crystal	system	theory	isotropic hyperfine parameter a for ¹⁷O [MHz]	electron–nuclear dipolar coupling constant T for ¹⁷O (A∥ = A_iso + 2T) [MHz]	eQV_zz/h at the ¹⁷O nucleus [MHz]	integrated spin magnetization in the atom's Voronoi volume [electrons]
m-hafnium oxide	Sn_Hf–N_i center, charge 0, spin 1/2, about C1 symmetry, nucleus: O with 4 Hf at 2.13 to 2.28 Å, 3.59 Å from the atom with the most spin	PBEsol on HSE06 geometries	-4.67	-1.74	-1.05	0.010